First-principles data

When tetragonal TiCoIn5 intermetallic in P4/mmm is calculated with r2SCAN + spin-orbit coupling, the MAE per unit volume is 0.15 MJ/m³ and the MAE is 0.065 meV per magnetic atom.